With rev-vdW-DF2, we obtain for C2H4 adsorbed on bare Ti(0001) (coverage 0.84 per nm², intact) (remark: the program warned about an electronic state; at best metastable, as a reacted form is lower in r2SCAN+rVV10) a shortest interfacial C-Ti bond, adsorbate C to substrate Ti of 2.21 Å.